Calculated properties

When Sc2Nb3Si3 (Amm2) is calculated with DFT (r2SCAN), the unscreened intraband plasma energy is 2.03 eV, the lowest principal unscreened plasma frequency is 1.48 eV, the energy of the lowest-lying plasmon is 18.15 eV, the solar absorptance αs (opaque) is 45 %, the visible light transmission (VLT) through a 10 nm film is 22 % and the hyperbolic bandwidth is 0.00 eV.

We ran DFT (r2SCAN) on Pd5CuIn2 (Pbam) and found that its unscreened intraband plasma energy is 4.55 eV, its lowest principal unscreened plasma frequency is 4.22 eV, its −ε′/ε″ (633 nm) is 0.58, its solar absorptance αs (opaque) is 35 %, its visible light transmission (VLT) through a 10 nm film is 25 % and its hyperbolic bandwidth is 0.00 eV.